[HSE06] La2Ni2O5 (C2/c, no. 15): calculated min. direct gap = 3.47 eV, mass density = 6.90 g/cm³, energy relative to competing phases = 86 meV/atom
[r²SCAN] (111) Nb6IrAu surface (Pm-3, no. 200): E_surf = 2.62 J/m2
[RPBE] (0001) HfNbNi6 surface (P-6m2, no. 187): RPBE-calculated hydrogen adsorption energy ΔE_H* = -0.51 eV, RPBE-calculated sulfur adsorption energy ΔE_S* = -2.139 eV, RPBE adsorption energy difference E_ads(H) − E_ads(S) = 1.63 eV
[HSE06] Li5AlCl8 (Cmmm): calculated min. direct gap = 6.88 eV